First-principles data

Formula; Symmetry; Case; Functional; Remark; Electron work function [eV]
MnPdLaGe2 (100); I-4m2; 4.2 Å thick film; r2SCAN; doubtful; 3.66
Ni2AgIn2; -; (11-20) film, about 9 Å thick, with Pd for the outermost Ag; HSE06; -; 4.38
Cu3YP2 (11-20); P-3m1; 5.9 Å thick film; r2SCAN; -; 4.22
V4SbSe8 (001); F-43m; 15.3 Å thick film; optPBE-vdW; -; 5.07
VAu8; I4/mmm; (001) surface, 8.0 Å film; PBEsol; not the ground state; 5.00
PdLaSb2; -; slab cut parallel to the (100) plane, ~9 Å thick, outermost Sb replaced by As; HSE06; -; 3.71
TiHfN (11-20); P3m1; 15.5 Å thick film; PBEsol; -; 3.20
Ru5Nb2Ti3 (101); P4/mmm; 9.0 Å thick film; r2SCAN; -; 3.96
Ga2Pd6Sc (010); C2/m; 6.7 Å thick film; PBEsol; -; 4.54
ZrMnGe; I4/mmm; (100) surface, 11.3 Å film; r2SCAN; -; 4.10
Ga4Ti2Tb (101); I4/mmm; 8.4 Å thick film; PBEsol; -; 4.42
In2AuPd (110); Fm-3m; 11.7 Å thick film; r2SCAN+rVV10; -; 4.50
Rh2Mg; -; slab cut parallel to the (10-10) plane, ~13 Å thick, outermost Mg replaced by Cd; r2SCAN; -; 4.39
MnAu2Ag6; C2/m; (100) surface, 11.7 Å film; HSE06; -; 4.04
Ga5Co6Hf (010); Cmmm; 12.2 Å thick film; PBEsol; -; 5.02
Sn6Cu3AuCo2 (11-20); P312; 3.5 Å thick film; LDA; -; 4.73